At the r2SCAN level, a neutral Ni-on-Sb antisite in NiSbO2 [C2221] (32-atom cell) shows a density of states within about 0.4 eV of the Fermi energy of 0.123 states/eV per atom, a spin polarisation near the Fermi level of -88.12 %, a total spin moment m_s of the cell of 11.02 μB and a maximum local spin moment of 1.503 μB. According to HSE12, a (1 1 0)-oriented AuSbTe surface [#15] (8.4 Å thick film) has an electron affinity of 4.09 eV. At the vdW-DF level, GaFe2AgTe4 [#121] shows a maximum local spin moment of 3.227 μB. At the PBEsol level, a neutral Rh antisite on the Y site (Rh_Y) in SnRh2Y [#194] (32-site supercell, all Δμ = 0 relative to the elemental phases) shows a formation energy of 2.86 eV. At the MS1 level, Ba2HoTaO6 [Fm-3m] shows a net magnetic moment μ of 0.40 μB per atom. According to LDA, Hf4S3Se4Te [P3m1] (remark: doubtful: it includes the strain energy of another functional's geometry) has a formation energy of -1.45 eV/atom. According to r2SCAN, a (0 0 1)-oriented Mo2Nb surface [#139] (14.3 Å thick film) has a calculated band gap of 0.00 eV. At the r2SCAN+rVV10 level, a neutral vacant Si site (Va_Si) in MnZnSiO5 [#2] (32-site supercell, all Δμ = 0 relative to the elemental phases) (remark: not the ground state; doubtful) shows a formation energy of 13.43 eV. According to r2SCAN+D3(BJ), Cl incorporated on the F sublattice (Cl_F) (next to 1 Au) in AuCuF5 [#15] (1 of 20 replaced) has a substitutional energy of 1.13 eV. At the SOGGA level, a (0 1 0)-oriented Ca5SrO6 surface [#12] (15.4 Å thick film) shows an ionization potential (IP) of 3.66 eV. At the PET-OMat-S (machine-learned potential) level, Ni4Rh5 [#139] (remark: without LO-TO splitting) shows a highest Γ-point phonon frequency of 234 cm^-1. According to HSE06, Pb incorporated on the Ag sublattice (Pb_Ag) in CuAgAsO4 [#82] (1 of 4 replaced) (remark: doubtful: it relaxed to a cell whose proportions differ from the given one's by over 8%) has a substitutional energy of -0.59 eV. According to r2SCAN, Nb incorporated on the W sublattice (Nb_W) in WSi4C5 [#160] (1 of 4 replaced) has an a of 3.101 angstrom, a c lattice constant of 39.43 angstrom, a mean dopant-site bond length (CN = 4) of 2.145 angstrom and a volumetric strain based on volume per atom of 0.661 %. According to r2SCAN, a (0 1 0)-oriented GaAu2Mg3Ca2 surface [#8] (6.5 Å thick film) has a ⟨d_NN⟩ of 2.770 angstrom, a height difference between the highest and lowest nuclei in the film of 4.400 angstrom and a shortest interatomic distance of 2.630 angstrom. At the rVV10 level, Sn3VS3Se5 [#6] shows an average interlayer distance d of 5.975 angstrom. At the r2SCAN level, La2NiGaSi2 [Imm2] shows a mean atomic volume of 21.5 Å³/atom. According to PBEsol, Cd incorporated on the In sublattice (Cd_In) (site 2 of 2) in GaIn4Mg5 [#123] (1 of 16 replaced) has a density of states within about 0.4 eV of the Fermi energy of 0.377 states/eV per atom. At the r2SCAN level, MoMgSe4 [#13] shows a mean atomic volume of 23.6 Å³/atom. According to r2SCAN, the (100) surface of AgSbS2 [P4mm] (8.2 Å film) has an ionization potential (IP) of 4.98 eV. At the r2SCAN+D3(BJ) level, Rh incorporated on the Si sublattice (Rh_Si) in wurtz-stannite Cu2MgSiSe4 (1 of 4 replaced) shows a calculated widest DOS gap near the Fermi level E_F of 0.657 eV and a calculated E_LUMO − E_HOMO of 0.079 eV. At the HSEsol level, Y4BS3 [Cmmm] shows a v_t (polycrystal) of 3.799 km/s and a θ_D from the mean sound velocity of 458.7 K. At the MACE-MPA-0 (machine-learned potential) level, Sc3Te2Se2 [#12] shows a shear modulus (VRH average) of 33.39 GPa, a polycrystalline Young's modulus (Hill) of 80.81 GPa, a VRH Poisson's ratio of 0.210, a polycrystalline longitudinal sound velocity of 4.231 km/s, a v_t (polycrystal) of 2.563 km/s and a θ_D from the mean sound velocity of 286.2 K. At the SevenNet-l3i5 (machine-learned potential) level, a neutral Co-on-In antisite (next to 1 Co, 4 Hf, 5 In and 2 Zr) in Hf2Zr2Co2In5 [P2/m] (33-atom cell, from the pure elements) shows a formation energy of 0.81 eV. According to rVV10, N substituting for S (site 1 of 4) in Bi5SbS4Te5 [P3m1] (1 in 12) has an a of 4.267 angstrom, a c lattice constant of 29.33 angstrom, a mean dopant-site bond length (CN = 3) of 2.316 angstrom and a volumetric strain based on volume per atom of -1.943 %.